Calculated properties

[rev-vdW-DF2] P on Cl's site in free-standing monolayer ZrNCl (β) (remark: not checked against measurements): formation energy when neutral (from black P and Cl2 gas) = 4.64 eV